Compound  System  Theory  C-H distance in the transition state (breaking bond) [Å]  Magnitude of the transition state's imaginary frequency (rigid slab) [cm-1]  Net Bader charge on the adsorbate in the transition state [e]  Zero-point correction to the forward barrier [eV]
the reaction Ir(hfac)(CO)2* → Ir(CF3C(O)CC(CF3)O)(CO)2* + H* on Ir(111) precovered with 1.2 hfac per nm²  1.61 nm² cell, hfac: hexafluoroacetylacetonate  rev-vdW-DF2  1.50  761  -0.94  -0.24